Computed values

Within r2SCAN+rVV10, a short-circuited Nb(111)/wurtzite Al₀.₆₇Sc₀.₃₃N(0001)/Nb(111) capacitor (8 cation planes thick, ordered alloy with zigzag chains of the rarer cation, bcc Nb strained to fit the film, abrupt single-domain model) (remark: not checked against measurements; the electrode is strained by up to 5.3%) is found to have an out-of-plane polarization in the film's middle as a share of the bulk's of 100 %.
Within r2SCAN+rVV10, the Re(0001)/w-ZnO(0001)/Re(0001) junction in short circuit (8 cation planes thick, hcp Re strained to fit the film, single domain) (remark: not checked against measurements; an interface reacted; a band edge is near the Fermi level in r2SCAN+rVV10, so carriers may spill into the film) is found to have an out-of-plane polarization in the film's middle as a share of the bulk's of 103 %.
Within r2SCAN+rVV10, a shorted capacitor of polar (Pca21) ZrO2 (001) on Ti-ended TiN(111) and under Mo(110) (8 cation planes thick, rock-salt TiN and bcc Mo strained to fit the film, abrupt single-domain model, polarization counted from cubic fluorite, polarized away from the top interface) (remark: not checked against measurements; a band edge is near the Fermi level in r2SCAN+rVV10, so carriers may spill into the film) is found to have an out-of-plane polarization in the film's middle as a share of the bulk's of 74 %.
an orthorhombic (Pca2_1) Hf₀.₅Zr₀.₅O₂(001) ferroelectric capacitor with Mo(110) electrodes at zero bias (8 cation planes thick, ordered alloy, bcc Mo strained to fit the film, abrupt single-domain model, polarization counted from cubic fluorite, with Al in place of the metal of the electrode's first plane at its top interface, polarized away from the top interface) was studied in r2SCAN+rVV10 (remark: not checked against measurements; an electrode reconstructed), where its out-of-plane polarization in the film's middle as a share of the bulk's equals 103 %.
a wurtzite-phase ZnO(0001) film with top and bottom RhAl(110) electrodes shorted together (8 cation planes thick, CsCl-type RhAl strained to fit the film, abrupt single-domain model) was studied in r2SCAN+rVV10 (remark: not checked against measurements; the electrode is strained by up to 6.0%; carriers spilled into the film in r2SCAN+rVV10, so barriers and fields reflect a pinned band edge, not the interface), where its out-of-plane polarization in the film's middle as a share of the bulk's equals 103 %.
Within r2SCAN+rVV10, a shorted capacitor of wurtzite Al0.67Sc0.33N (0001) on Pt(111) and under Zr-ended ZrN(111) (8 cation planes thick, ordered alloy with zigzag chains of the rarer cation, fcc Pt and rock-salt ZrN strained to fit the film, abrupt single-domain model, polarized toward the top interface) (remark: not checked against measurements) is found to have an out-of-plane polarization in the film's middle as a share of the bulk's of 92 %.
Within r2SCAN+rVV10, a shorted capacitor of polar (Pca21) HfO2 (111) between Ru(0001) electrodes (6 cation planes thick, hcp Ru strained to fit the film, abrupt single-domain model, polarization counted from cubic fluorite, with 1/2 O removed and 1/2 F added for each outermost cation at its top interface, polarized away from the top interface) (remark: not checked against measurements) is found to have an out-of-plane polarization in the film's middle as a share of the bulk's of 113 %.
a shorted thin-film capacitor of wurtzite-structured Al₀.₆₇Sc₀.₃₃N(0001) with Ti-terminated TiN(111) as top and bottom electrodes (8 cation planes thick, ordered alloy with zigzag chains of the rarer cation, rock-salt TiN strained to fit the film, abrupt single-domain model, with Nb in place of the metal of the electrode's first plane at its top interface, polarized away from the top interface) was studied in r2SCAN+rVV10 (remark: not checked against measurements; the electrode is strained by up to 5.6%), where its out-of-plane polarization in the film's middle as a share of the bulk's equals 105 %.
Within r2SCAN+rVV10, a shorted capacitor of polar (Pca21) Hf0.5Zr0.5O2 (001) between Ti-ended TiN(111) electrodes (8 cation planes thick, ordered alloy, rock-salt TiN strained to fit the film, abrupt single-domain model, polarization counted from cubic fluorite, with W in place of all the outermost cations and 1 O added for each outermost cation at its top interface, polarized toward the top interface) (remark: not checked against measurements) is found to have an out-of-plane polarization in the film's middle as a share of the bulk's of 119 %.
a slab of Pca2_1 Hf₀.₅Zr₀.₅O₂(111) in contact on both sides with the (111) surface of short-circuited platinum electrodes (6 cation planes thick, ordered alloy, fcc Pt strained to fit the film, abrupt single-domain model, polarization counted from cubic fluorite, with Ta in place of all the outermost cations and 1/2 O added for each outermost cation at its top interface, polarized toward the top interface) was studied in r2SCAN+rVV10 (remark: not checked against measurements; an electrode reconstructed), where its out-of-plane polarization in the film's middle as a share of the bulk's equals 80 %.
Within r2SCAN+rVV10, a shorted capacitor of polar (Pca21) Hf0.5Zr0.5O2 (001) between Si-ended CoSi2(001) electrodes (8 cation planes thick, ordered alloy, fluorite-type CoSi2 strained to fit the film, abrupt single-domain model, polarization counted from cubic fluorite, with 1/2 F added for each outermost cation at its top interface, polarized away from the top interface) (remark: not checked against measurements; the electrode is strained by up to 5.1%; an electrode reconstructed) is found to have an out-of-plane polarization in the film's middle as a share of the bulk's of 100 %.
(0001)-oriented wurtzite-type ZnO between Mo-terminated MoN(0001) electrodes at zero bias (8 cation planes thick, NiAs-type MoN strained to fit the film, single domain) was studied in r2SCAN+rVV10 (remark: not checked against measurements; an interface reacted; a band edge is near the Fermi level in r2SCAN+rVV10, so carriers may spill into the film), where its out-of-plane polarization in the film's middle as a share of the bulk's equals 99 %.